When cubic CaZrO3 [Pm-3m] is calculated with HSE06, the computed smallest direct gap is 5.345 eV.